Computed values

[r²SCAN+D3(BJ)] YbPb in P4/mmm, (101) surface, 13.8 Å film (remark: doubtful: it includes the strain energy of another functional's geometry): E_surf = 0.81 J/m2
[PBEsol] AgCo3Nb2(010) in Ama2, orthorhombic, 12.4 Å thin film: work function = 4.09 eV
[r²SCAN+D4] LaCsTe2 in R3m, rhombohedral, Bi_Te center (site 1 of 2), 1/14 substitution: ΔE_sub = 2.83 eV
[HSE12s+SOC] Sn2SrGe2 in P-3m1, trigonal: average DOS within approximately ±0.2 eV of the Fermi level = 0.227 states/eV per atom
[LDA] CdPb2SeTe2 in P-3m1, trigonal, Te_Pb[0] center, 24-atom supercell, elemental reference states (remark: doubtful: it includes the strain energy of another functional's geometry): formation enthalpy = 1.20 eV
[HSE06] NbTaO5 in P2/m, monoclinic, Br_O center (site 4 of 6), 1/20 substitution: theoretical width of the largest electronic gap close to E_F = 3.296 eV, theoretical energy of the lowest unoccupied state relative to the highest occupied state = 0.000 eV
[PBEsol] Zn2CaSrCl8 in I-4, tetragonal: E_form = -1.82 eV per atom
[r2SCAN] ScBa2SbO6 in Fm-3m, cubic, Bi_Sb center, 1/4 substitution: a = 8.263 Å, average distance from the impurity site to the 6 nearest atoms = 2.077 Å, relative change in mean atomic volume = 1.535 %
[r2SCAN] Cu2LuLaO2Se2 in P4mm, tetragonal, P_O center, 1/8 substitution: theoretical width of the largest electronic gap close to E_F = 0.821 eV, theoretical energy of the lowest unoccupied state relative to the highest occupied state = 0.000 eV
[r²SCAN+D3(BJ)] NbTa3Se8 in Imm2, orthorhombic: density = 7.871 g/cm³, mean NN distance = 2.588 Å, a = 3.449 Å, b-axis lattice constant = 25.90 Å, cell length c = 5.987 Å, average distance d_avg from Ta to the 6 nearest atoms = 2.593 Å
[PET-MAD-S 1.6 (machine-learned potential)] TaV3B4 in Cm: Voigt–Reuss–Hill shear modulus = 215.4 GPa, VRH Young's modulus = 501.3 GPa, highest phonon frequency at q = 0 for the cell used in the calculation = 757.5 cm⁻¹, ΔE_mix vs. Cmcm TaB and Cmcm VB = 34.99 meV/atom, VRH Poisson's ratio = 0.164, polycrystalline longitudinal elastic wave velocity v_l = 8.119 km s⁻¹
[r²SCAN+rVV10] CrP2 (chromium diphosphide) in C2/m, monoclinic, (100) slab, 10.6 Å thin film (remark: doubtful: it includes the strain energy of another functional's geometry): E_surf = 1.79 J/m2
[r2SCAN] Ga2ZnBa8(110) in C2/m, monoclinic, 11.0 Å thin film: E_surf = 0.44 J/m2
[HSE06] FeGe2 (iron digermanide) in I4/mcm, tetragonal, In_Fe center, 1/8 substitution (remark: doubtful: it includes the strain energy of another functional's geometry): ΔE_sub = 1.76 eV
[sX-LDA] AlNaSe2 in I-42d, tetragonal: theoretical bandgap energy = 3.15 eV
[r²SCAN+D3(BJ)] SrH2S2 in P-3m1, sheet, 4 layers: conduction band minimum below the vacuum level = 1.48 eV